TiSn4O10 in P-1, (112) surface, ending in 5 O over Ti2Sn8O10 | DFT-r2SCAN | energy of filled surface states above the top of the valence band: 0.34 eV | unoccupied surface-state position below the conduction band edge: 0.33 eV | scalar surface stress ½ Tr f (positive if tensile): 0.8 N/m
MgCdO2 (10-17) surface in R-3m, outermost layer half a layer of O, subsurface Cd, from the bulk band edges | DFT-HSE06 | E_vac − E_VBM: 6.21 eV
BiScTe3 in R3m, Sc vacancy | r2SCAN+rVV10 with HSE06 band edges (remark: further charges may be stable) | (+/3−) transition level above the valence band: 0.13 eV | (+/3−) transition level below the conduction band: 1.16 eV
WxHf1−xS2 (x = 0.949) in R3m, configurationally random alloy | r2SCAN+rVV10 (remark: The semilocal gap was 0.12 eV narrower at other k-points than at the end members' valleys, so the gap is too wide by about that) | formation energy: -0.93 eV per atom
Ag3InGa2Se6 (103) surface in I-4, outermost layer 3 Ag, subsurface Se, from the bulk band edges | r2SCAN+rVV10 | E_vac − E_CBM: 4.81 eV
orthorhombic PrGaO3 (100) surface, outermost layer 2 O, subsurface Pr | DFT-r2SCAN | surface formation energy: 1.43 J/m2
La2Mn3Cu9P7 in P-6 | DFT-r2SCAN | closest Cu–P contact distance: 2.32 Å | closest Mn–P contact distance: 2.47 Å | closest La–P contact distance: 3.00 Å
PuIn3 in Pm-3m, (111) surface, ending in PuIn3 over PuIn3 | DFT-r2SCAN | scalar surface stress ½ Tr f (positive if tensile): 0.6 N/m
In3AlAs4 in P-43m, As vacancy | DD-RSH-CAM (remark: further charges may be stable) | (3+/+) transition level above the valence band: 0.12 eV | (3+/+) transition level below the conduction band: 1.02 eV | (+/−) transition level above the valence band: 1.01 eV | (+/−) transition level below the conduction band: 0.13 eV
InPO4 in Pnma, neutral O vacancy, 8d (0.13, 0.06, 0.35), O-rich chemical potentials | DFT-r2SCAN | defect formation energy without geometry optimisation: 4.84 eV | change in net magnetic moment: 0.0 μB
Ba3SrBiO6 (01-12) surface in R-3, outermost layer half a layer of Ba2Sr2, subsurface O, from the bulk band edges | DFT-HSE06 | E_vac − E_CBM: 0.84 eV
AgCuSnTe3 (001) surface in P21/m, outermost layer Sn, subsurface AgTe2 | r2SCAN+rVV10 | electron work function: 4.59 eV
CuPt-ordered Ga2AsP | DFT-r2SCAN | closest Ga–P contact distance: 2.36 Å | closest Ga–As contact distance: 2.42 Å
C11H16NO5P (001) surface in P21, outermost layer H, subsurface H and 2 C | r2SCAN+rVV10 | surface formation energy: 0.09 J/m2
trigonal Y2O2S, native O interstitial | r2SCAN with HSE06 band edges | (2+/+) double donor level above the valence band: 0.04 eV | (2+/+) double donor level below the conduction band: 4.09 eV | (+/0) donor level above the valence band: 0.27 eV | (+/0) donor level below the conduction band: 3.87 eV | (0/2−) transition level above the valence band: 1.63 eV | (0/2−) transition level below the conduction band: 2.51 eV
beta-Si3N4, complex formed by a Si vacancy and an interstitial O atom | DFT-HSE06 (remark: v_Si–O_i(-1) can rearrange into a lower defect; v_Si–O_i can rearrange into a lower defect) | total magnetic moment in charge state -1: 1 μB